{"formula": "CdZn5Te6", "sg": "P3m1, no. 156", "xc": "r²SCAN", "lowest zone-center optical phonon frequency (negative if imaginary) [cm-1]": 23.60, "directionally averaged lattice thermal conductivity κL at 300 K [W/m-K]": 7.123, "κL (⊥ c, 300 K) [W/m-K]": 8.130, "orientation-averaged phonon thermal conductivity at 300 K for isotopically pure material [W/m-K]": 7.340}
{"formula": "HfS3", "sg": "P21/m, no. 11", "case": "+3% uniaxial deformation along [100], cell otherwise fixed", "xc": "rVV10", "lowest zone-center optical phonon frequency (negative if imaginary) [cm-1]": 61.11}
{"formula": "Nb4Ta3Mo2", "sg": "P-3m1", "case": "on the lattice of Nb4W3Mo2", "xc": "PET-OMAD-S (machine-learned potential)", "lowest zone-center optical phonon frequency (negative if imaginary) [cm-1]": 74.46}
{"formula": "half-Heusler ZrNiGe", "sg": "F-43m", "case": "+3% biaxial strain in the (001) plane, other dimensions held", "xc": "PET-OMat-S (machine-learned potential)", "lowest zone-center optical phonon frequency (negative if imaginary) [cm-1]": 181.5}
{"formula": "chalcopyrite GaAlAs2", "sg": "I-42d", "xc": "r²SCAN", "lowest zone-center optical phonon frequency (negative if imaginary) [cm-1]": 91.07, "directionally averaged lattice thermal conductivity κL at 300 K [W/m-K]": 39.27, "κL (⊥ c, 300 K) [W/m-K]": 39.24, "orientation-averaged phonon thermal conductivity at 300 K for isotopically pure material [W/m-K]": 39.83, "lab value": "Al0.5Ga0.5As (alloy, F-43m): thermal conductivity 11 W/(m K) (alloy)"}
{"formula": "Zn4S3Te", "sg": "R3m", "case": "-1.5% uniaxial strain along [0001]", "xc": "HSE06", "lowest zone-center optical phonon frequency (negative if imaginary) [cm-1]": 42.14}
{"formula": "Ba2SrAs2", "sg": "P-3m1, no. 164", "case": "-1.5% isotropic strain within the (0001) plane", "xc": "HSE06", "lowest zone-center optical phonon frequency (negative if imaginary) [cm-1]": 69.29}
{"formula": "KScTe2", "sg": "R-3m, no. 166", "xc": "PBEsol", "lowest zone-center optical phonon frequency (negative if imaginary) [cm-1]": 92.82}
{"formula": "Cu6SnWSe4S4", "sg": "Imm2", "case": "+2.4% biaxial strain in the (010) plane, other dimensions held", "xc": "r²SCAN", "lowest zone-center optical phonon frequency (negative if imaginary) [cm-1]": 51.97}
{"formula": "CuBC4N4", "sg": "P-43m", "case": "-2.4% biaxial strain in the (111) plane", "xc": "N12", "lowest zone-center optical phonon frequency (negative if imaginary) [cm-1]": 78.72, "relative permittivity εr (electronic contribution, averaged over directions)": 2.993, "polarization-averaged long-wavelength refractive index": 1.730, "birefringence Δn (ne − no)": 0.026}
{"formula": "Hf2Ti3ZrN6", "sg": "P-3m1", "xc": "PET-MAD-S 1.6 (machine-learned potential)", "lowest zone-center optical phonon frequency (negative if imaginary) [cm-1]": 77.07}
{"formula": "ordered Zr0.75Ti0.25S2", "sg": "R-3m, no. 166", "case": "at 4 GPa", "xc": "rVV10", "lowest zone-center optical phonon frequency (negative if imaginary) [cm-1]": 43.53}
{"formula": "Ag2SiSe3", "sg": "P21/c, no. 14", "xc": "r²SCAN", "lowest zone-center optical phonon frequency (negative if imaginary) [cm-1]": 27.37}
{"formula": "Zr4Ta3TiGe4", "sg": "I-42m, no. 121", "xc": "r²SCAN", "lowest zone-center optical phonon frequency (negative if imaginary) [cm-1]": 71.11}
{"formula": "Ta3W2Ru", "sg": "P4/mmm, no. 123", "xc": "PBEsol", "lowest zone-center optical phonon frequency (negative if imaginary) [cm-1]": 80.87}
{"formula": "BeMg3Te3S", "sg": "Cm", "xc": "PET-OMat-S (machine-learned potential)", "lowest zone-center optical phonon frequency (negative if imaginary) [cm-1]": 66.46}